OH-terminated α-cristobalite SiO₂(101) with 4.9 OH nm⁻² as single silanols, reaction O-GeMe3* + H → O-GeMe2* + CH4 (ligand's removal by a hydrogen atom; following O-H* + GeMe4 → O-GeMe3* + CH4; the grafted Ge is bonded to one O of the surface), calculated in a cell of 1.63 square nanometers by transition-state theory on HSE06-D3(BJ)//r2SCAN+rVV10 (remark: not checked against measurements) => log10 of the rate of crossing the barrier in s⁻¹ (from the gas at 1 Torr, per free site, 100 °C) -4.9, log10 of the rate of crossing the barrier in s⁻¹ (from the gas at 1 Torr, per free site, 200 °C) -2.8, log10 of the rate of crossing the barrier in s⁻¹ (from the gas at 1 Torr, per free site, 300 °C) -1.5, log10 of the rate of crossing the barrier in s⁻¹ (from the gas at 1 Torr, per free site, 400 °C) -0.5
clean Ge(111)-2×2 with adatoms, reaction SiF4(g) → SiF3* + F* (dissociative adsorption; SiF3 goes to the Ge rest atom and F to the Ge adatom) at an adatom and the nearest rest atom (bare Ge and bare Ge), 1.66 nm² cell by transition-state theory on r2SCAN+rVV10 (remark: this method missed its lab check on barriers; a higher saddle may lie on the way) => log10 of the rate of crossing the barrier in s⁻¹ (from the gas at 1 Torr, per free site, 300 °C) -2.1, log10 of the rate of crossing the barrier in s⁻¹ (from the gas at 1 Torr, per free site, 400 °C) -1.4, log10 of the rate of crossing the barrier in s⁻¹ (from the gas at 1 Torr, per free site, 500 °C) -0.9, log10 of the rate constant of crossing the barrier in s⁻¹ (from the adsorbed state, 300 °C) 5.8, log10 of the rate constant of crossing the barrier in s⁻¹ (from the adsorbed state, 400 °C) 6.7, log10 of the rate constant of crossing the barrier in s⁻¹ (from the adsorbed state, 500 °C) 7.3